Simulation summary

With r2SCAN, averaged at 300 K, we obtain for PdS2Se2Zr2 (Pm) a direction-averaged hole mass of 0.77 m0.
With r2SCAN+rVV10, averaged at 300 K, we obtain for HfS5SeTi (Pm) a direction-averaged hole mass of 1.76 m0.
Calculations on Sr3Mg2Cu2P4 (P-3m1) with PBE, averaged at 300 K yield a direction-averaged hole mass of 0.34 m0.
With r2SCAN+U, averaged at 300 K, we obtain for I6MnTl2V (R-3) a direction-averaged hole mass of 4.40 m0.
With a calculation of effective masses (r2SCAN on HSE06's structure, without spin-orbit coupling), we obtain for octalithium stannate (Cm) a direction-averaged hole mass of 4.20 m0, an electron density-of-states effective mass of 0.62 m0, a smallest principal value of the conduction-band effective mass tensor of 0.59 m0, a maximum directional electron effective mass of 0.66 m0, an energy separation to the next conduction band at the CBM of 3.88 eV and a hole DOS mass of 5.89 m0.
Calculations on tetragonal double perovskite GaO6SbSr2 with r2SCAN, averaged at 300 K yield a direction-averaged hole mass of 1.74 m0.
Calculations on AsGePZn (Cc) with a calculation of effective masses (r2SCAN on HSE06's structure, without spin-orbit coupling) yield a direction-averaged hole mass of 0.35 m0, an electron density-of-states effective mass of 0.43 m0, a smallest principal value of the conduction-band effective mass tensor of 0.16 m0, a maximum directional electron effective mass of 0.34 m0, an energy separation to the next conduction band at the CBM of 0.11 eV and a hole DOS mass of 0.39 m0.
With r2SCAN+rVV10, averaged at 300 K, we obtain for RbICl4 (C2/c) a direction-averaged hole mass of 3.45 m0.
Calculations on ZnP4 (P41212) with r2SCAN, averaged at 300 K yield a direction-averaged hole mass of 1.03 m0.
Calculations on AsBaRb (P6_3/mmc) with a calculation of effective masses (r2SCAN on HSE06+D3's structure, without spin-orbit coupling) yield a direction-averaged hole mass of 0.26 m0, an electron density-of-states effective mass of 0.52 m0, a smallest principal value of the conduction-band effective mass tensor of 0.24 m0, a maximum directional electron effective mass of 0.40 m0, an energy separation to the next conduction band at the CBM of 0.41 eV and a hole DOS mass of 0.29 m0.
Calculations on Bi3Br3O2S (P4mm) with r2SCAN+rVV10, averaged at 300 K yield a direction-averaged hole mass of 0.22 m0.
With r2SCAN+rVV10, averaged at 300 K, we obtain for Ag3Bi2K3 (R-3m) a direction-averaged hole mass of 0.82 m0.
Calculations on indium orthoarsenate (Cmcm) with PBE, averaged at 300 K yield a direction-averaged hole mass of 2.05 m0.
With r2SCAN+rVV10, averaged at 300 K, we obtain for As4In2Sr3 (C2/c) a direction-averaged hole mass of 0.32 m0.
With a calculation of effective masses (r2SCAN on HSE06's structure, without spin-orbit coupling), we obtain for chalcopyrite ZnSiAs2 (I-42d) a direction-averaged hole mass of 0.35 m0, an electron density-of-states effective mass of 0.56 m0, a smallest principal value of the conduction-band effective mass tensor of 0.30 m0, a maximum directional electron effective mass of 0.66 m0, an energy separation to the next conduction band at the CBM of 0.16 eV and a hole DOS mass of 0.39 m0.
Calculations on triclinic niobium trisulphide with r2SCAN+rVV10, averaged at 300 K yield a direction-averaged hole mass of 1.61 m0.
With PBE, averaged at 300 K, we obtain for Li2O2Pb (Fdd2) a direction-averaged hole mass of 1.892 m0.
With r2SCAN, averaged at 300 K, we obtain for BeN2W (R3m) a direction-averaged hole mass of 0.44 m0.
With r2SCAN+rVV10, averaged at 300 K, we obtain for I4In3Tl (Pmm2) a direction-averaged hole mass of 0.35 m0.
Calculations on Li2TlO(OH) (Amm2) with r2SCAN, averaged at 300 K yield a direction-averaged hole mass of 0.95 m0.
Calculations on CsCu2Cl3 (Cmcm) with r2SCAN+rVV10, averaged at 300 K yield a direction-averaged hole mass of 5.92 m0.
With r2SCAN, averaged at 300 K, we obtain for LiTlO (R-3m) a direction-averaged hole mass of 1.20 m0.
With r2SCAN, averaged at 300 K, we obtain for InNbO3 (R3m) a direction-averaged hole mass of 0.53 m0.
Calculations on CuGeP3Si (Cc) with r2SCAN+rVV10, averaged at 300 K yield a direction-averaged hole mass of 0.40 m0.